Calculated properties

Task: estimate the r²SCAN+rVV10//rev-vdW-DF2 result for CO$_{2}$ on Al-terminated NiAl(100) (remark: the same calculation in rev-vdW-DF2 missed its lab check on binding energies).
Answer: harmonic Gibbs free energy of adsorption at 10 Pa and 200 °C -1.21 eV, harmonic Gibbs free energy of adsorption at 10 Pa and 300 °C -0.95 eV and harmonic Gibbs free energy of adsorption at 10 Pa and 400 °C -0.71 eV

Q: What does rev-vdW-DF2 give for CH$_{3}$I/D0_23-ZrAl$_{3}$(110) (Al-terminated) (remark: this method missed its lab check on binding energies)?
A: The harmonic Gibbs free energy of adsorption at 10 Pa and 200 °C is 0.58 eV, the harmonic Gibbs free energy of adsorption at 10 Pa and 300 °C is 0.79 eV and the harmonic Gibbs free energy of adsorption at 10 Pa and 400 °C is 1.00 eV.